Computed values

1. ScZrCu6 (No. 123): HSE06 (remark: doubtful: it includes the strain energy of another functional's geometry) ΔHf 0.1 eV per atom
2. SrPbSO6 (P312): LDA ΔHf -1.7 eV per atom
3. RbCrF6 (No. 148): LDA (remark: doubtful: it includes the strain energy of another functional's geometry) ΔHf -2.7 eV per atom
4. ordered Mg0.75Zn0.25Cl2 (No. 5): WC (remark: doubtful: it includes the strain energy of another functional's geometry) ΔHf -1.7 eV per atom
5. Nb2ReZn (No. 123): PBEsol ΔHf -0.1 eV per atom
6. Y4AsS3 (No. 139): PBEsol ΔHf -2.0 eV per atom
7. RuW2N3 (No. 8): PBEsol ΔHf -0.2 eV per atom
8. ordered Mg0.2Zn0.8S (No. 119): LDA ΔHf -1.0 eV per atom